Calculated properties

Within r²SCAN+rVV10, a free-standing rutile (P42/mnm) TiO$_2$(001) slab with 10 cation layers (2×2, N-substituted faces, 2 × (2 N in place of 3 O) on each side per 84 Å² cell) (remark: not checked against measurements) is found to have a cation interlayer distance d_7,8, counted from the higher-vacuum-level face of 1.466 Å, a cation interlayer distance d_8,9, counted from the higher-vacuum-level face of 1.670 Å and a cation interlayer distance d_9,10, counted from the higher-vacuum-level face of 0.924 Å. Within r²SCAN+rVV10, a freestanding (111)-oriented HfO$_2$ thin film 10 cation layers thick, cut from the ferroelectric orthorhombic Pca2_1 phase (polar along c, each face carrying 4 H$_2$O per 45 Å² cell, with 1 H⁺ fewer on the positive face and 1 more on the negative face) (remark: not checked against measurements) is found to have an interlayer separation Δz between cation planes 7 and 8 (plane 1 at the positive polar surface) of 2.940 Å, an interlayer separation Δz between cation planes 8 and 9 (plane 1 at the positive polar surface) of 2.938 Å and an interlayer separation Δz between cation planes 9 and 10 (plane 1 at the positive polar surface) of 2.930 Å.